Simulation summary

Task: estimate the PBEsol result for the band of the Si-O stretch of OH bonded to Si (the higher in wavenumber of 2 such; one mode per cell) at the reacting site after the step O-H* + HfCp(NMe2)3 → O-Hf(C5H5)(NMe2)2* + HNMe2 on α-cristobalite SiO2(101) with 4.9 single silanols per nm² (1.6 nm² cell) (remark: such values missed their lab check in r2SCAN+rVV10; the product may have lower forms).
Answer: harmonic wavenumber 981 cm-1